Calculated properties

We ran PBEsol on CsCl-type CaHg and found that its formation energy is -0.62 eV atom⁻¹. In the lab, CaHg (Pm-3m) shows a formation enthalpy of -114 kJ/mol (298 K, Knudsen effusion mass spectrometry).
We ran r2SCAN on Ba2Nb3SbO12 in P1 and found that its formation energy is -2.84 eV atom⁻¹.
We ran r2SCAN+rVV10 on Tl3OBr in Pmma and found that its formation energy is -0.77 eV atom⁻¹.
We ran PBEsol on Cs2SrSiO4 in P21/m and found that its formation energy is -2.51 eV atom⁻¹.
We ran r2SCAN on Zr5Ga4 in P63/mcm and found that its formation energy is -0.61 eV atom⁻¹.
When alpha-Y2TiO5 is calculated with r2SCAN, the formation energy is -3.74 eV atom⁻¹.
We ran HSE06+D3 on BrCl in P31 and found that its formation energy is -0.08 eV atom⁻¹.
When TlZnMoO4(OH) in P31 is calculated with r2SCAN+rVV10, the formation energy is -1.66 eV atom⁻¹.
We ran r2SCAN on Li4P2O7 in P-1 and found that its formation energy is -2.54 eV atom⁻¹.
We ran r2SCAN+rVV10 on Gd2SnBr2 in P-3m1 and found that its formation energy is -1.50 eV atom⁻¹.
When Li3AgCr2O8 in P-1 is calculated with r2SCAN, the formation energy is -1.86 eV atom⁻¹.
We ran r2SCAN on Hg24Pb17Se11 in Amm2 and found that its formation energy is -0.26 eV atom⁻¹.
We ran r2SCAN+rVV10 on Cs3Tl3As2 in R-3m and found that its formation energy is -0.17 eV atom⁻¹.
When LiMnTe2 in P3m1 is calculated with r2SCAN, the formation energy is -0.57 eV atom⁻¹.
When Zr2TcAg in Fm-3m is calculated with PBE, the formation energy is -0.19 eV atom⁻¹.
When zincblende indium(III) nitride is calculated with r2SCAN+rVV10, the formation energy is -0.14 eV atom⁻¹. Experimentally, InN (P63mc) has a formation enthalpy of -17 kJ/mol, or -0.09 eV/atom.
We ran r2SCAN on CaY2Te2Br4 in C2/m and found that its formation energy is -2.02 eV atom⁻¹.
When Lu2SnC in P63/mmc is calculated with r2SCAN, the formation energy is -0.72 eV atom⁻¹.
When Mg2CoH6 in Fm-3m is calculated with PBE, the formation energy is -0.20 eV atom⁻¹.
When SrAu2Si2 in I4/mmm is calculated with r2SCAN, the formation energy is -0.52 eV atom⁻¹.
We ran r2SCAN+rVV10 on In2ZrS4Br2 in C2/m and found that its formation energy is -1.13 eV atom⁻¹.
When BiZnO3 in R3 is calculated with r2SCAN, the formation energy is -1.25 eV atom⁻¹.
We ran r2SCAN on PdBi in Cmcm and found that its formation energy is -0.25 eV atom⁻¹.
When Zr5Ti9S28 in C2/m is calculated with r2SCAN+rVV10, the formation energy is -1.60 eV atom⁻¹.